Q: What does DFT-PBE give for NaNGeO (R3m)?
A: The formation energy from the elements is -0.15 eV atom⁻¹.

Task: estimate the DFT-r2SCAN result for intermetallic TiRu2Ta (#123).
Answer: formation energy from the elements -0.61 eV atom⁻¹

Task: estimate the DFT-PBEsol result for CuAl2-type Ta2Ni.
Answer: formation energy from the elements -0.25 eV atom⁻¹

Q: What does PW91 give for the tantalum titanium silicide TaTiSi (#156)?
A: The formation energy from the elements is -0.07 eV atom⁻¹.

Task: estimate the DFT-PBE result for the hafnium tantalum carbide HfTaC2 (#123).
Answer: formation energy from the elements -0.87 eV atom⁻¹

Q: What does SevenNet-l3i5 (machine-learned potential) give for intermetallic PtRh (#166)?
A: The formation energy from the elements is -0.02 eV atom⁻¹.

Task: estimate the DFT-r2SCAN result for the niobium titanium nitride NbTiN2 (#160).
Answer: formation energy from the elements -1.27 eV atom⁻¹

Q: What does DFT-PBEsol give for the magnesium copper oxide MgCuO2 (#115)?
A: The formation energy from the elements is -1.52 eV atom⁻¹.

Task: estimate the DFT (LDA) result for L12 ZnPt3.
Answer: formation energy from the elements -0.32 eV atom⁻¹

Task: estimate the PET-OMAD-S (machine-learned potential) result for Mo2AsN (#187).
Answer: formation energy from the elements -0.31 eV atom⁻¹

Q: What does DFT-PBEsol give for the rubidium potassium fluoride RbK3F4 (#221)?
A: The formation energy from the elements is -2.70 eV atom⁻¹.

Q: What does DFT-PBEsol give for the ruthenium cobalt silicide RuCoSi (#216)?
A: The formation energy from the elements is -0.06 eV atom⁻¹.